Calculated properties

compound; space group; system; theory; remark; result
aqueous cleavage of the Ti-N bond of Ti(OOH)(OH)2-NHTi(OH)3 (a cluster model of titanium nitride in peroxide) by HF with H3O⁺; -; 3 extra explicit H2O, [preassociated etchant] = 1 M, via initial coordination of the entering group to the metal; ωB97M-V/C-PCM//B3LYP-D4; "this method missed its lab check; the change with temperature is unreliable; rough, as its top isn't a saddle; the metal has fewer neighbors than in many solids, so may react far more easily than its film; the metal may hold too few waters; ωB97M-V's barriers on metals are below measured ones; forms with a further bridge, which can be much lower, were left out"; log10 of the reaction rate per bond in 1/s from the Eyring equation at 80 °C with the preassociated etchant complex at 1 M 10.3
the gas-phase dissociative electron attachment e⁻ + CF3OCH3 → CF3OCH2 + H⁻; -; parent molecule: methyl trifluoromethyl ether; CCSD(T)//ωB97X-D3(BJ); not checked against measurements; 0 K thermochemical threshold energy 3.56 eV
aqueous cleavage of the Si-Si bond of SiH3-SiH3 (a cluster model of silicon) by HF with acetic acid; -; with 3 extra waters treated explicitly, 1 mol L⁻¹ preassembled etchant, direct pathway involving no adduct; r²SCAN-D4/SMD//B3LYP-D4; this method missed its lab check; "free energy of the pre-reaction complex with respect to the isolated reactants at 25 °C 29.2 kJ/mol; transition-state free energy relative to infinitely separated reactants at 25 °C (Si–F bond forms as Si–Si bond breaks, with 4 H transfers) 105.3 kJ/mol; ΔG(separated reactants → product complex) at 25 °C -46.2 kJ/mol"
(101) surface of α-cristobalite SiO2 with a single-silanol density of 4.9 nm⁻²; -; "surface O atom (bonded to H and Si, and to Zr of the adsorbate; 0.1 Å above the adsorbate-free surface's top heavy atom) beside the adsorbed product of the step O-H* + Zr(NMe2)4 → O-Zr(NMe2)3* + HNMe2, areal coverage of 0.61 per square nanometer"; r²SCAN on r²SCAN+rVV10 geometries; the product may have lower forms; "ground-state q_Bader(O) -1.49 e; Bader charge on core-ionised O, counting the hole's positive charge -1.04 e"
2-atom Co cluster on Si(100)-(2×1):H with one H on each dimer atom; -; best structure found, including reacted configurations; DFT-PBEsol; "the same calculation in r2SCAN+rVV10 missed its lab check; an atom lies within the surface; it reacts with the surface, and a lower structure may well be missing"; "Eb = [n E_adatom/slab − E_cluster/slab − (n − 1) E_slab]/n -0.11 eV; ΔE per atom relative to bulk metal 1.00 eV; per-atom atomisation energy of the adsorbed cluster into gas-phase atoms, leaving the clean slab 4.82 eV"
Cu(111) surface carrying 4.6 adsorbed sulfur atoms per nm², with no termination before adsorption; -; periodic surface cell, 0.66 nm² in area; RPBE//r²SCAN+rVV10; r2SCAN+rVV10 missed its lab check on level shifts; "vacuum level relative to the Fermi level 5.37 eV; ΔΦ relative to the unmodified surface 0.71 eV"
LuAg4; I4/m; r2SCAN structure; r²SCAN + SOC; -; "ρ₀λ product along a (constant mean free path approximation) 16.5 ×10⁻¹⁶ Ω m²; (ρ₀λ)_c, constant mean free path 14.4 ×10⁻¹⁶ Ω m²; ρλ product (constant mean free path, from the direction-averaged conductivity) 15.7 ×10⁻¹⁶ Ω m²"
amorphous 4:2:3 indium-gallium-zinc oxide; -; "O atom (bonded to 1 In and 3 Zn; 2.68 Å from the defect) at an O vacancy (charge 0; the missing O was bonded to 3 In; nearest metals In at 1.5 Å, In at 2.1 Å, In at 2.5 Å, Zn at 2.8 Å and Zn at 3.3 Å)"; HSE06 on r²SCAN geometries; "such values missed their lab check; a learned potential made the glass"; C_Q(¹⁷O) 0.96 MHz